Compound; Space group; Functional; Energy width ΔE of the hyperbolic window [eV]; Average interband contribution to Im(ε) in the 800–2500 nm range
CaLaPt2P2; P-3m1, #164; DFT-r2SCAN; 0.28; 22